First-principles data

r2SCAN with independent particles and G0W0's gap predicts that Mg6NbO8 (space group Pmma) (gap: G0W0, wavelength: 589, thickness: 500) has an absorption coefficient at 589 nm of 0.00 per μm, a limiting solar efficiency of a film 500 nm thick of 3.4 % and an electronic permittivity by independent particles of 3.41.

r2SCAN with independent particles and HSE06's gap predicts that Rb3Ba2WReSiO12 (space group P-1) (gap: HSE06, wavelength: 589, thickness: 500) has an absorption coefficient at 589 nm of 0.00 per μm, a limiting solar efficiency of a film 500 nm thick of 2.1 %, an electronic permittivity by independent particles of 2.86 and a Abbe number of 34.0.